First-principles data

C$_{16}$H$_{24}$Cl$_{4}$N$_{2}$Pd in C2 by r2SCAN+rVV10 => principal EFG component V$_{zz}$ at the N site 1.91 ×10²¹ V/m², N-site field-gradient asymmetry parameter 0.10, unsigned quadrupole coupling constant (QCC) of N 0.946 MHz, highest nuclear quadrupole resonance frequency of nitrogen 0.732 MHz
LiSr$_{2}$TcH$_{6}$ in P-3m1 by r²SCAN => principal EFG component V$_{zz}$ at the H site 0.69 ×10²¹ V/m², H-site field-gradient asymmetry parameter 0.06, unsigned quadrupole coupling constant (QCC) of H 0.048 MHz, highest nuclear quadrupole resonance frequency of hydrogen 0.036 MHz
Cs$_{4}$CdU$_{3}$O$_{12}$ in Im-3m by r²SCAN => principal EFG component V$_{zz}$ at the Cs site 3.72 ×10²¹ V/m², Cs-site field-gradient asymmetry parameter 0.00, unsigned quadrupole coupling constant (QCC) of Cs 0.309 MHz, highest nuclear quadrupole resonance frequency of cesium 0.066 MHz, principal EFG component V$_{zz}$ at the Cd site 0.00 ×10²¹ V/m², principal EFG component V$_{zz}$ at the U site 27.1 ×10²¹ V/m²
KAuS in Cmcm by r2SCAN+rVV10 => principal EFG component V$_{zz}$ at the K site -2.45 ×10²¹ V/m², K-site field-gradient asymmetry parameter 0.93, unsigned quadrupole coupling constant (QCC) of K 3.57 MHz, highest nuclear quadrupole resonance frequency of potassium 2.03 MHz, principal EFG component V$_{zz}$ at the S site -12.1 ×10²¹ V/m², S-site field-gradient asymmetry parameter 0.15
BaRh2SnP in I4mm by r²SCAN => principal EFG component V$_{zz}$ at the Ba site -8.45 ×10²¹ V/m², Ba-site field-gradient asymmetry parameter 0.00, unsigned quadrupole coupling constant (QCC) of Ba 48.2 MHz, highest nuclear quadrupole resonance frequency of barium 24.1 MHz, principal EFG component V$_{zz}$ at the Rh site 3.16 ×10²¹ V/m², Rh-site field-gradient asymmetry parameter 0.42
Ag$_{3}$TeSe$_{2}$ in P2$_{1}$/m by r2SCAN+rVV10 => principal EFG component V$_{zz}$ at the Te site 58.3 ×10²¹ V/m², Te-site field-gradient asymmetry parameter 0.04
YCo$_{2}$B$_{2}$ in I4/mmm by r²SCAN => principal EFG component V$_{zz}$ at the B site 1.01 ×10²¹ V/m², B-site field-gradient asymmetry parameter 0.00, unsigned quadrupole coupling constant (QCC) of B 0.991 MHz, highest nuclear quadrupole resonance frequency of boron 0.495 MHz
La$_{2}$MgAl$_{2}$ in Cmmm by r²SCAN => principal EFG component V$_{zz}$ at the La site 5.17 ×10²¹ V/m², La-site field-gradient asymmetry parameter 0.09, unsigned quadrupole coupling constant (QCC) of La 25.7 MHz, highest nuclear quadrupole resonance frequency of lanthanum 5.51 MHz, principal EFG component V$_{zz}$ at the Mg site -0.44 ×10²¹ V/m², Mg-site field-gradient asymmetry parameter 0.61